Mg2Cd3Se5 [I-4m2] | HSE06 | calculated direct band gap 2.235 eV
Ba2Ta2O7 [Imma], on the lattice of Ba2Bi2O7 | r2SCAN | calculated direct band gap 3.436 eV
CsAu3S2 [P-3m1, no. 164] | HSE06 | calculated direct band gap 3.413 eV
Sb3O4Br [P4/mmm, no. 123] | M06 | calculated direct band gap 3.076 eV | median energy of optical transitions 7.295 eV
BaNiF6 [R-3m, no. 166], uniaxial [1-100] strain of -1% | HSE06 | calculated direct band gap 3.877 eV
Sr2OTe [P4/nmm, no. 129] | DD-RSH-CAM+SOC | calculated direct band gap 3.236 eV
chalcopyrite CuAlSe2 [I-42d, no. 122], +2.25% [110] uniaxial strain, lateral dimensions fixed | PBEsol | calculated direct band gap 0.816 eV [measured: unstrained CuAlSe2 (chalcopyrite, I-42d): band gap 2.67 eV]
CdAgCl3 [P-31m, no. 162] | HSE12s (remark: doubtful: it relaxed to a cell whose proportions differ from the given one's by over 8%) | calculated direct band gap 4.008 eV
H2Mg2O3 [P-3m1, no. 164] | DD-RSH-CAM | calculated direct band gap 8.403 eV
CaLa2SnO6 [R3, no. 146] | HSE06 | calculated direct band gap 5.823 eV
CsRbAgSb [Ama2, no. 40], +1.5% (001) biaxial strain | GW (G0W0@HSE06) | calculated direct band gap 2.145 eV
IrAlF6 [R-3] | HSE06 | calculated direct band gap 4.460 eV | modulus of rigidity (Hill average) 43.07 GPa | VRH-averaged elastic modulus E 97.21 GPa | C11 91.63 GPa | C12 -12.06 GPa | C13 38.81 GPa
SrCa3S4 [P4/mmm, no. 123] | DD-RSH-CAM | calculated direct band gap 4.063 eV
BaAs2O4 [R-3m, no. 166] | GW (G0W0@r2SCAN) (remark: doubtful: differences from other cells or methods may come from unequal k-meshes, smearings or other settings) | calculated direct band gap 3.805 eV
BaWS4 [I41/a] | B3LYP | calculated direct band gap 2.796 eV
In4AlP4As [Imm2, no. 44] | PBEsol | calculated direct band gap 0.728 eV